{"compound": "monoclinic Ba2PdPtTe2", "space_group": "Pc", "method": "mBEEF", "remark": "doubtful: it includes the strain energy of another functional's geometry", "BaPdTe–BaPtTe mixing energy (I41md endmembers as reference) [meV/atom]": 1.436}